First-principles data

lead bromide fluoride (space group P4/nmm, tetragonal) by r2SCAN+rVV10 → bulk modulus 49 GPa
LiSc2BCl2 (space group P-3m1, trigonal) by r2SCAN meta-GGA → bulk modulus 57 GPa
LiCaAu2P2 (space group P-3m1, trigonal) by r2SCAN meta-GGA → bulk modulus 62 GPa
CrAlSi (space group P3_212, trigonal) by r2SCAN meta-GGA → bulk modulus 170 GPa